Calculated properties

Formula, Space group, System, Functional, Remark, Result, experiment
monoclinic RhCuF6, #12, ordered C2/m structure with 100% unlike-atom pairs, r2SCAN+rVV10, -, net spin moment 0.25 Bohr magnetons per atom, -
moganite (SiO2), C2/c, +3% uniaxial strain along [100], MGGAC, -, conduction-band effective mass 0.51 m0, "SiO2 (amorphous): electron mass = 0.5 m_e (film, tunnelling effective mass, thermally grown thin oxide, Fowler-Nordheim tunnelling)"
tetragonal La2Ni4AlSi3, #115, -, DFT (r2SCAN), -, computed electronic band gap 0.00 eV, -
AgCuZnGeTe4, I-4, -, DFT-PBEsol, -, density of electronic states g(E) within roughly 0.2 eV on either side of the Fermi level 0.117 states/eV per atom, -
orthorhombic NiZn2O4, #74, -, SevenNet-0 (machine-learned potential), -, volume 10.6 A^3/atom, -
trigonal La3In2Ga, #164, +1.6% isotropic strain within the (11-20) plane, hybrid DFT (HSE06), -, volume 30.3 A^3/atom, -
rhombohedral SrY4S5, #166, -, DFT (r2SCAN), doubtful, density of electronic states g(E) within roughly 0.2 eV on either side of the Fermi level 0.345 states/eV per atom, -
triclinic C6H8Tl2O4, #2, -, SevenNet-l3i5+D3(BJ) (machine-learned potential), -, volume 10.8 A^3/atom, -